Q: What does HSE06 give for F_i[0] in orthorhombic AlInPAs in I212121, orthorhombic (32-atom supercell, referenced to the pure elements) (remark: doubtful: it includes the strain energy of another functional's geometry)?
A: The formation energy is -1.6 eV.

Task: estimate the r²SCAN result for Vac_O[0] (2-fold site) in monoclinic Cu2MnO5 in C2/m, monoclinic (32-site supercell) (remark: doubtful: the result may have an error that comes from the set-up or the analysis).
Answer: mean outward relaxation of the nearest neighbours around the defect 0.215 angstrom

Task: estimate the r2SCAN+rVV10 result for an atomically thin sheet of rhombohedral Ni3MgF8 in R-3m, rhombohedral (2 ML).
Answer: E_vac − E_VBM 7.9 eV

Q: What does PET-OMAD-S (machine-learned potential) give for Bi substituting for Sb in Sc4C2SbP in P-6m2 (1 in 4)?
A: The ΔE_sub is 0.2 eV.

Q: What does r²SCAN give for Ir_Pt (next to 3 Hf, 1 In and 8 Pt) in monoclinic InPt4Hf in P21/m, monoclinic (on 1 of 16 sublattice sites)?
A: The near-Fermi-level density of states (DOS, window half-width ≈ 0.4 eV) is 0.421 states/eV per atom.

Task: estimate the LDA result for a (110)-oriented monoclinic SnRbCl2I surface in P21/m, monoclinic (t_film = 9.2 Å) (remark: doubtful: it includes the strain energy of another functional's geometry).
Answer: surface energy 0.2 J m⁻²

Task: estimate the PBEsol result for the (100) surface of CaY2O2 in I4/mmm (5.8 Å film).
Answer: surface energy 0.8 J m⁻²

Q: What does r²SCAN give for Vac_Rh[0] (site 4 of 4) in rhombohedral Rh8La3Sr in R3m, rhombohedral (36-atom supercell, referenced to the pure elements)?
A: The formation energy is 1.9 eV.

Task: estimate the r²SCAN result for Na_Bi in skippenite (Bi2Se2Te) in R-3m, rhombohedral (on 1 of 14 sublattice sites) (remark: doubtful: it includes the strain energy of another functional's geometry).
Answer: ΔE_sub 0.1 eV

Task: estimate the r²SCAN result for tetragonal NiPt2Fe in P4/mmm, tetragonal.
Answer: near-Fermi-level density of states (DOS, window half-width ≈ 0.4 eV) 0.660 states/eV per atom, spin polarization near the Fermi level -58.06 % and maximum site-projected spin moment 3.440 Bohr magnetons

Q: What does PBEsol give for a (0001)-oriented rhombohedral AlGa8Ni6 surface in R-3, rhombohedral (t_film = 9.7 Å) (remark: doubtful)?
A: The near-Fermi-level density of states (DOS, window half-width ≈ 0.2 eV) is 0.390 states/eV per atom.

Task: estimate the PBEsol result for cubic GaNiRuMn in F-43m, cubic.
Answer: E_f -0.2 eV atom⁻¹

Q: What does PBEsol give for Ru3Co2Cu in Amm2?
A: The near-Fermi-level density of states (DOS, window half-width ≈ 0.2 eV) is 1.133 states/eV per atom, the spin polarization near the Fermi level is 4.79 % and the maximum site-projected spin moment is 1.251 Bohr magnetons.

Q: What does LDA give for Bi_Se in orthorhombic AlCuSeTe in I212121, orthorhombic (on 1 of 8 sublattice sites)?
A: The ΔE_sub is 2.2 eV.

Q: What does HSE06 give for Sb_Mn in quadruple perovskite Mn4Cu3CaO12 in Im-3, cubic (on 1 of 8 sublattice sites) (remark: doubtful)?
A: The calculated widest gap in the density of states around EF is 0.969 eV, the calculated gap between the highest occupied and lowest unoccupied levels is 0.000 eV, the cell spin magnetic moment is 16 Bohr magnetons and the maximum site-projected spin moment is 3.169 Bohr magnetons.

Q: What does r²SCAN give for a neutral Au vacancy (site 1 of 3) in Sr2Au4InSi3 in P-4m2 (30-atom cell)?
A: The mean outward relaxation of the nearest neighbours around the defect is 0.062 angstrom and the maximum change in position of a host atom is 0.216 angstrom.

Q: What does PBEsol give for Ca4Mg2Co3Rh in C2?
A: The average distance d_avg from Rh to the 3 nearest atoms is 2.570 angstrom and the average distance d_avg from Co to the 3 nearest atoms is 2.512 angstrom.

Q: What does vdW-DF-cx give for Vac_Al[0] (10-fold site) in hexagonal Al5Ba3 in P63/mmc, hexagonal (32-atom simulation cell, Al-rich chemical potentials) (remark: doubtful: it includes the strain energy of another functional's geometry)?
A: The formation energy is 1.8 eV.

Q: What does r²SCAN give for a (10-10)-oriented hexagonal Ti2Si surface in P-62m, hexagonal (t_film = 17.7 Å)?
A: The workfunction is 4.0 eV.

Task: estimate the r²SCAN result for the (11-20) surface of Mg6Ir2Ag in P-3m1 (9.1 Å film).
Answer: workfunction 4.0 eV

Task: estimate the HISS+SOC result for monoclinic CrW4Nb2Ta in C2/m, monoclinic.
Answer: near-Fermi-level density of states (DOS, window half-width ≈ 0.4 eV) 0.500 states/eV per atom

Task: estimate the PBEsol result for hexagonal Al3MnY3Ge2 in P-62m, hexagonal.
Answer: magnetic moment per atom 0.2 μ_B/atom

Q: What does vdW-DF-cx give for RbHI2 in I4/mcm?
A: The volume per atom is 37 Å3/atom.

Task: estimate the PBEsol result for triclinic PdTa4 in P-1, triclinic.
Answer: Debye temperature from elastic constants 266.3 K